{"formula": "Mo4Lu2O15", "sg": "No. 14", "xc": "r²SCAN+U", "theoretical specific capacity for lithium insertion [mAh/g]": 54}
{"formula": "U2O5", "sg": "Pbam", "xc": "r²SCAN", "theoretical specific capacity for lithium insertion [mAh/g]": 24}